Calculated properties

## Ag2NiF6 in P21/c, temperature: 300
r²SCAN results
remark: without scattering by electrons or spins
lattice thermal conductivity in its best direction at 300 K by the Boltzmann equation in r2SCAN: 2.42 W/(m K)
mean lattice thermal conductivity with one isotope of each element at 300 K by the Boltzmann equation in r2SCAN: 1.94 W/(m K)
lattice thermal conductivity along a at 300 K by the Boltzmann equation in r2SCAN: 2.04 W/(m K)
lattice thermal conductivity along b at 300 K by the Boltzmann equation in r2SCAN: 2.07 W/(m K)
lattice thermal conductivity along c at 300 K by the Boltzmann equation in r2SCAN: 1.67 W/(m K)

## (111)-oriented V<sub>6</sub>CoNi surface in Pm-3, #200, spin-paired calculation
r²SCAN results
work function: 3.89 eV

## (100)-oriented NdZnBi<sub>2</sub> surface in P4/nmm, #129
r2SCAN+rVV10 results
surface energy: 0.59 J/m²

## (110)-oriented CsZnI<sub>3</sub> surface in Cmc2<sub>1</sub>, #36
r2SCAN+rVV10 results
surface energy: 0.16 J/m²

## Ce<sub>6</sub>GaS<sub>12</sub> in R-3, #148
r2SCAN+rVV10 results
volume: 24.5 Å³ per atom

## Al2VO5 in Cmcm
r²SCAN results
density: 3.83 g/cm³
energy above competing phases: 50 meV/atom
cohesive energy: 6.26 eV/atom

## SrCu<sub>4</sub>Si<sub>2</sub> in Cmmm, #65
r²SCAN results
shear modulus: 55 GPa
Young's modulus: 137 GPa

## CoNi<sub>2</sub>Sn<sub>4</sub> in C2/m, #12
a calculation of the electrons' pair interaction (RPA screening on LDA's bands, with Morel-Anderson retardation) results
Coulomb repulsion μ* for phonons of 25 meV: 0.11